Mg6Pt5 [#65] by r2SCAN => imaginary dielectric function ε2 (interband only) at 0.5 eV 94, imaginary dielectric function ε2 (interband only) at 0.75 eV 55, imaginary dielectric function ε2 (interband only) at 1 eV 39, imaginary dielectric function ε2 (interband only) at 1.25 eV 28, imaginary dielectric function ε2 (interband only) at 1.5 eV 18, imaginary dielectric function ε2 (interband only) at 2 eV 12
Sr3Fe2ZrO9 [#164] by r2SCAN+U => imaginary dielectric function ε2 (interband only) at 0.5 eV 12, imaginary dielectric function ε2 (interband only) at 0.75 eV 6.8, imaginary dielectric function ε2 (interband only) at 1 eV 8.5, imaginary dielectric function ε2 (interband only) at 1.25 eV 9.1, imaginary dielectric function ε2 (interband only) at 1.5 eV 5.3, imaginary dielectric function ε2 (interband only) at 2 eV 2.6